formula & system & theory & remark & result \\
\hline
amorphous ternary oxide containing indium and zinc in a mole ratio of 2 to 1 & O atom (bonded to 2 In and 1 Zn; 3.25 Å from the defect) at an O vacancy holding one H (charge +1; as H on metal; the missing O was bonded to 1 In and 2 Zn; nearest metals Zn at 1.9 Å, In at 1.9 Å, Zn at 2.4 Å, In at 3.4 Å and In at 3.5 Å) & LAK on r2SCAN geometries & such values missed their lab check; a learned potential made the glass & ¹⁷O quadrupole coupling constant (C_Q) 4.13 MHz \\
amorphous ternary oxide containing indium and gallium in a mole ratio of 2 to 1 & O atom (bonded to 2 In and 1 Ga; 2.53 Å from the defect) at an O vacancy holding one H (charge -1; as H on metal; the missing O was bonded to 2 In and 2 Ga; nearest metals In at 1.9 Å, Ga at 2.1 Å, In at 2.2 Å, Ga at 2.3 Å and Ga at 3.4 Å) & r2SCAN meta-GGA & such values missed their lab check; a learned potential made the glass; it may ionize in a larger cell; metals trap two of the electrons, and in HSE06 such forms are almost never as stable as charge +1; includes a lasting rearrangement of the glass & ¹⁷O quadrupole coupling constant (C_Q) 5.18 MHz; quadrupolar asymmetry parameter η$_{Q}$ 0.77 \\
amorphous ternary oxide containing indium and zinc in a mole ratio of 1 to 1 & O atom (bonded to 3 In and 1 Zn at 1.99 to 2.28 Å), melt-quench model no. 5, without defects & r2SCAN meta-GGA & such values missed their lab check; a learned potential made the glass & ¹⁷O quadrupole coupling constant (C_Q) -1.92 MHz; quadrupolar asymmetry parameter η$_{Q}$ 0.53 \\
amorphous In-Ga-Zn oxide (In:Ga:Zn = 10:1:1) & O atom (bonded to 3 In; 2.61 Å from the defect) at an O vacancy (charge 0; the missing O was bonded to 4 In; nearest metals In at 1.5 Å, In at 1.9 Å, In at 2.4 Å, In at 2.6 Å and In at 3.7 Å) & LAK on r2SCAN geometries & such values missed their lab check; a learned potential made the glass; includes a lasting rearrangement of the glass & ¹⁷O quadrupole coupling constant (C_Q) 3.94 MHz \\
a-InGaZnO (In:Ga:Zn = 5:1:6) & O atom (bonded to 3 In and 1 Zn; 2.98 Å from the defect) at an O vacancy (charge 0; the missing O was bonded to 3 In and 1 Zn; nearest metals Zn at 1.6 Å, In at 2.1 Å, In at 2.3 Å, In at 2.8 Å and In at 2.9 Å) & HSE06 on r2SCAN geometries & such values missed their lab check; a learned potential made the glass & ¹⁷O quadrupole coupling constant (C_Q) -2.48 MHz \\
amorphous In-Zn oxide (In:Zn = 1:3) & O atom (bonded to 1 In and 3 Zn; to 1 In and 4 Zn without the defect; 3.22 Å from the defect) at an O vacancy with one H 3.9 Å away (charge -1; as H on metal; the missing O was bonded to 1 In and 3 Zn; the metals nearest to the vacant site are Zn at 1.5 Å, Zn at 1.7 Å, Zn at 1.8 Å, Zn at 2.6 Å and Zn at 2.9 Å) & HSE06 on r2SCAN geometries & such values missed their lab check; a learned potential made the glass; metals trap two of the electrons, and in HSE06 such forms are almost never as stable as charge +1 & ¹⁷O quadrupole coupling constant (C_Q) -3.50 MHz \\
amorphous In-Ga oxide (In:Ga = 3:1) & O atom (bonded to 4 In; 2.70 Å from the defect) at an O vacancy holding one H (charge -1; as H on metal; the missing O was bonded to 4 In; nearest metals In at 1.7 Å, In at 2.3 Å, In at 2.4 Å, In at 2.7 Å and In at 3.2 Å) & LAK on r2SCAN geometries & such values missed their lab check; a learned potential made the glass; it may ionize in a larger cell; metals trap two of the electrons, and in HSE06 such forms are almost never as stable as charge +1 & ¹⁷O quadrupole coupling constant (C_Q) 2.77 MHz \\
Ga$_{2}$O$_{3}$ in the amorphous state & O atom (bonded to 3 Ga; 3.27 Å from the defect) at an O vacancy holding one H (charge -1; as H on metal; the missing O was bonded to 3 Ga; nearest metals Ga at 1.5 Å, Ga at 1.7 Å, Ga at 2.0 Å, Ga at 3.1 Å and Ga at 3.3 Å) & HSE06 on r2SCAN geometries & such values missed their lab check; a learned potential made the glass; metals trap two of the electrons & ¹⁷O quadrupole coupling constant (C_Q) 6.63 MHz \\
a-InGaZnO (In:Ga:Zn = 1:2:1) & O atom (bonded to 1 Ga and 2 Zn; to 2 Ga and 2 Zn without the defect; 2.65 Å from the defect) at an O vacancy (charge +2; the missing O was bonded to 2 Ga and 1 Zn; nearest metals Ga at 1.9 Å, Zn at 2.3 Å, Ga at 2.6 Å, Zn at 3.2 Å and Zn at 3.2 Å) & r2SCAN meta-GGA & such values missed their lab check; a learned potential made the glass; the sign means little, as η is near 1 & ¹⁷O quadrupole coupling constant (C_Q) -4.41 MHz; quadrupolar asymmetry parameter η$_{Q}$ 0.98 \\
amorphous ternary oxide containing gallium and zinc in a mole ratio of 1 to 2 & O atom (bonded to 2 Ga and 1 Zn; 3.09 Å from the defect) at interstitial H (charge +1; as a hydroxyl; nearest metals Ga at 2.5 Å, Zn at 2.5 Å, Zn at 2.8 Å, Ga at 3.0 Å and Zn at 3.3 Å) & r2SCAN meta-GGA & such values missed their lab check; a learned potential made the glass; includes a lasting rearrangement of the glass & ¹⁷O quadrupole coupling constant (C_Q) 5.87 MHz; quadrupolar asymmetry parameter η$_{Q}$ 0.52 \\
amorphous Ga-Zn oxide (Ga:Zn = 2:1) & O atom (bonded to 2 Ga and 1 Zn at 1.82 to 2.03 Å) (the higher in coupling of 2 such), defect-free, quenched sample 3 & HSE06 on r2SCAN geometries & such values missed their lab check; a learned potential made the glass & ¹⁷O quadrupole coupling constant (C_Q) 5.86 MHz \\
amorphous In-Ga-Zn oxide (In:Ga:Zn = 2:3:1) & O atom (bonded to 2 In and 1 Ga; 3.39 Å from the defect) at an O vacancy holding one H (charge +1; as H on metal; the missing O was bonded to 1 In and 2 Ga; nearest metals Ga at 1.8 Å, In at 2.2 Å, Ga at 2.5 Å, Ga at 3.4 Å and Ga at 3.8 Å) & HSE06 on r2SCAN geometries & such values missed their lab check; a learned potential made the glass & ¹⁷O quadrupole coupling constant (C_Q) -3.52 MHz \\
amorphous ternary oxide containing indium and gallium in a mole ratio of 1 to 1 & O atom (bonded to 2 In and 1 Ga; 2.58 Å from the defect) at an O vacancy with one H 2.1 Å away (charge -1; as H on metal; the missing O was bonded to 1 In and 2 Ga; the metals nearest to the vacant site are Ga at 1.4 Å, In at 1.7 Å, Ga at 2.5 Å, Ga at 3.4 Å and Ga at 3.4 Å) & r2SCAN meta-GGA & such values missed their lab check; a learned potential made the glass; the structure isn't a minimum in HSE06; metals trap two of the electrons, and in HSE06 such forms are almost never as stable as charge +1 & ¹⁷O quadrupole coupling constant (C_Q) 4.47 MHz; quadrupolar asymmetry parameter η$_{Q}$ 0.52 \\
a-InGaZnO (In:Ga:Zn = 3:1:1) & O atom (bonded to 3 In and 1 Zn; 3.55 Å from the defect) at interstitial H (charge +1; as a hydroxyl; nearest metals Ga at 2.4 Å, Zn at 2.4 Å, Zn at 2.7 Å, In at 3.0 Å and In at 3.2 Å) & r2SCAN meta-GGA & such values missed their lab check; a learned potential made the glass & ¹⁷O quadrupole coupling constant (C_Q) 3.15 MHz; quadrupolar asymmetry parameter η$_{Q}$ 0.43 \\
InGaZnO$_{4}$ in the amorphous state & O atom (bonded to 1 In, 1 Ga and 2 Zn; 2.37 Å from the defect) at an O vacancy holding one H (charge -1; as H on metal; the missing O was bonded to 2 In and 1 Zn; nearest metals In at 1.8 Å, In at 1.9 Å, Zn at 2.2 Å, Ga at 2.8 Å and Ga at 3.0 Å) & HSE06 on r2SCAN geometries & such values missed their lab check; a learned potential made the glass; the structure isn't a minimum in HSE06; it may ionize in a larger cell; metals trap two of the electrons, and in HSE06 such forms are almost never as stable as charge +1 & ¹⁷O quadrupole coupling constant (C_Q) 3.03 MHz \\
a-InGaZnO (In:Ga:Zn = 1:1:2) & O atom (bonded to 1 In and 3 Zn; 3.49 Å from the defect) at interstitial H (charge +1; as a hydroxyl; nearest metals Zn at 2.3 Å, Zn at 2.4 Å, Ga at 2.8 Å, Zn at 3.1 Å and Ga at 3.2 Å) & r2SCAN meta-GGA & such values missed their lab check; a learned potential made the glass & ¹⁷O quadrupole coupling constant (C_Q) 2.15 MHz; quadrupolar asymmetry parameter η$_{Q}$ 0.85 \\